Calculated properties

compound & theory & remark & result \\
\hline
Zr on nitride planes Al·Al·Al·Al·Al·Al·Ga·Ga·Ga on GaN at −2% strain, In in channel plane 2 & PBE & planes in order from the GaN & sheet density 8.98 10¹²/cm²; mean barrier height 1.77 eV; least buckling of a nitride plane 0.61 Å; depth of the electron gas 3.86 Å; subband splitting 0.978 eV \\
TiC/AlN/GaN heterostructure under +0% strain with an 11-monolayer barrier and In in channel monolayer 5 & LDA & planes in order from the GaN & sheet density 17.8 10¹²/cm²; mean barrier height 2.24 eV; least buckling of a nitride plane 0.55 Å; depth of the electron gas 9.56 Å; subband splitting 0.876 eV \\
NbC on GaN with a 14-plane AlN interlayer (strain −2%) & PBE & planes in order from the GaN & sheet density 19.7 10¹²/cm²; mean barrier height 1.88 eV; least buckling of a nitride plane 0.61 Å; depth of the electron gas 12.2 Å; subband splitting 0.333 eV \\
TiN/7 ML AlN/GaN at −2.4% strain with In in channel plane 3 & GGA-PBEsol & planes in order from the GaN & sheet density 11.7 10¹²/cm²; mean barrier height 1.97 eV; least buckling of a nitride plane 0.60 Å; depth of the electron gas 5.80 Å; subband splitting 1.16 eV \\
NbN on nitride planes Al·Al·Al·Al·Ga·Al·Al·Ga·Al·Al on GaN at −2.4% strain, In in channel plane 2 & PBE & planes in order from the GaN & sheet density 16.6 10¹²/cm²; least buckling of a nitride plane 0.61 Å; depth of the electron gas 3.81 Å; subband splitting 1.04 eV \\
Hf/AlN (14 ML)/GaN at −2.1% strain with In in channel plane 2 & GGA-PBEsol & planes in order from the GaN & sheet density 37.9 10¹²/cm²; mean barrier height 1.64 eV; least buckling of a nitride plane 0.59 Å; depth of the electron gas 3.53 Å; subband splitting 1.08 eV \\
Ti on nitride planes Al·Al·Al·Al·Al·Al·Al·Al·Al on GaN at −2.4% strain, In in channel plane 4 & PBE & planes in order from the GaN & sheet density 26.8 10¹²/cm²; mean barrier height 1.70 eV; least buckling of a nitride plane 0.61 Å; depth of the electron gas 8.12 Å; subband splitting 1.18 eV \\
HfN on nitride planes Al·Al·Al·Ga·Ga·Ga·Al·Al·Ga·Ga·Ga on GaN at +0% strain, In in channel plane 5 & LDA & planes in order from the GaN & sheet density 17.1 10¹²/cm²; mean barrier height 0.964 eV; least buckling of a nitride plane 0.55 Å; depth of the electron gas 9.55 Å; subband splitting 0.850 eV \\